Calculated properties

At the PBEsol level, orthorhombic Ni2BC (space group No. 51) (superlattice with a 1 + 1 repeat) shows a formation enthalpy of 0.2 eV per atom.
At the optB88-vdW level, orthorhombic ScVSi2 (space group No. 31) shows a formation enthalpy of -0.6 eV per atom.
At the LDA level, a freestanding sheet of InGaSeTe (bilayer, 180° twist, Te above a hollow site) (remark: doubtful) shows a VBM depth below vacuum of 5.6 eV.
According to GFN1-xTB (tight binding), AlGaPAs (space group Pmm2) (1 + 1 superlattice) has a volume of 22 Å3/atom.
At the PBE level, trigonal HfMoN2 (space group No. 164) shows a volume of 11 Å3/atom.
At the MACE-MPA-0 (machine-learned potential) level, monoclinic LaYH2O4 (space group No. 6) (superlattice with a 1 + 1 repeat) shows a highest Gamma-point phonon wavenumber of the calculated cell of 3683 1/cm.
According to r²SCAN, triclinic Ge2SnSiO8 (space group No. 1) (superlattice with a 1 + 1 repeat) has a mh* (harmonic average over directions) of 3.362 m_0.
According to PBE+D3(BJ), a freestanding sheet of indium(II) selenide (InSe) (parallel bilayer, Se-on-Se stacking) has a binding energy per unit area between the two layers of 0.188 J m⁻².
According to WC, MgZnCd2O4 (space group P-4m2) (2 + 2 superlattice) has a formation enthalpy of -1.6 eV per atom.
At the rev-vdW-DF2 level, monoclinic Hf2S2TeSe (space group No. 8) (superlattice with a 1 + 1 repeat) shows a formation enthalpy of -1.4 eV per atom.
According to r²SCAN, FeCoPtNi (space group Pmmm) has a calculated band gap of 0.0 eV.
According to rVV10, orthorhombic SnPbSSe (space group No. 31) (superlattice with a 4 + 4 repeat) has a volume of 28 Å3/atom.